DFT results

| Formula | Space group | Case | Theory | Remark | Result |
|---|---|---|---|---|---|
| cubic CoSi (cobalt silicide) | P2_13 | random distribution of Ge on the Si sublattice, 12.0 defects per 100 lattice sites, i.e. 24% of the Si sublattice | LDA on PBEsol geometries | - | density of states at the Fermi level 0.19 states/(eV atom) |
| gaseous SiF3(OPh) | - | name: trifluoro(phenoxy)silane | binary-encounter-Bethe (BEB) theory on Hartree-Fock orbitals with an ωB97M-V threshold | not checked against measurements | electron-impact ionization rate constant (Maxwellian EEDF, Te = 2 eV) 3.9e-16 m³/s; electron-impact ionization rate constant (Maxwellian EEDF, Te = 3 eV) 2.8e-15 m³/s; electron-impact ionization rate constant (Maxwellian EEDF, Te = 5 eV) 1.8e-14 m³/s; electron-impact ionization rate constant (Maxwellian EEDF, Te = 10 eV) 9.8e-14 m³/s |
| the gas-phase dissociation RhClBr2 → RhBr2 + Cl | - | - | PBE0-D3(BJ)//ωB97X-D3(BJ) | not checked against measurements; a ground state's spin is unsure | energy required to break the bond at T = 0 K 2.14 eV |
| amorphous SiO2 with 4.1 OH per nm² | - | band of the O-H stretch of hydrogen-bonded OH bonded to Si (the highest in wavenumber of 3 such; one mode per cell) at the reacting site before the step O-H* + SiMe3Cl → O-SiMe3* + HCl, 1.5 nm² cell | PBEsol | one small patch, and a learned potential made the glass | mean internuclear distance r of the bonds taking part in the stretch 0.984 Å |
| HN(CH3)2* dissociation to N(CH3)2* + H* over ε-TaN(10-11) with N termination | - | - | rev-vdW-DF2 | - | transition-state N–H bond length for the bond being broken 1.40 Å; transition-state imaginary-mode wavenumber with immobile slab atoms, sign dropped 1296 cm^-1; net Bader charge of the adsorbate at the transition state -0.38 e; change in forward activation energy on including zero-point energy -0.21 eV |
| fluorine-passivated β-Ga2O3(010) with 11.6 fluorine atoms per nm² | - | ligand transfer F* + SiCl4 → Cl* + SiFCl3, which hands Cl to a top Ga atom (originally bonded to 3 F and 2 O), simulation cell with a 1.37 nm² cross-section parallel to the surface | RPBE//r²SCAN+rVV10 | not checked against measurements; the ligand ends on another atom; the surface is metastable, as it has a lower form | reaction energy from the separated reactants to the separated products -0.67 eV |
| zinc-blende AlN with charge-compensating vacancies on 2.08% of the cation sublattice and 2.08% of the N sublattice | - | no external stress, supercell composition Al47N47 | r²SCAN+rVV10 | - | crystal volume per cation-sublattice site 20.95 Å^3 |
| Ru(C6H6) adsorbed on Ru/Si-terminated CsCl-type RuSi(110) | - | - | optB88-vdW//rev-vdW-DF2 | the same calculation in rev-vdW-DF2 missed its lab check | formation energy (reference species: Ru(s), CH4(g), H2(g)) 5.77 eV |
| dissociation of an isolated SiH2(AsH3) molecule into SiH(AsH3) and H⁻ upon capture of a free electron | - | - | PBE0-D3(BJ)//ωB97X-D3(BJ) | not checked against measurements | thermodynamic threshold (T = 0 K) 2.48 eV |
| a free-standing (111) film of 10 cation layers cut from polar orthorhombic (Pca21) ZrO2 | - | polar axis c, with 4 H2O taken up on each face and 1 × (H⁺ taken off on the positive face and H⁺ added on the negative face) per 46 Å² cell | r²SCAN+rVV10 | the same calculation in HSE06 missed its lab check; some molecules are loosely bound and turn easily; sensitive to the arrangement of H; the k-mesh can miss a band edge | E_vac − E_VBM(bulk) at the positive polar surface 6.35 eV; ionization energy from the bulk VBM at the negative polar surface 5.30 eV |
| gas-phase dissociative electron attachment e⁻ + MoCpH(CO)3 → MoH(CO)3⁻ + Cp | - | - | PBE0-D3(BJ)//ωB97X-D3(BJ) | not checked against measurements | thermodynamic threshold (T = 0 K) 1.99 eV |
| [Al(C2H3O3)(H2O)4]²⁺(aq) | - | octahedral, singlet, ligand bound by 1 alcohol OH and 1 carboxyl O, protonated at coordinated alcohol O; ligand, in any protonation state: glycolate | B3LYP-D4/C-PCM with no outer waters | - | harmonic frequency of the highest-energy normal mode 3799 cm^-1 |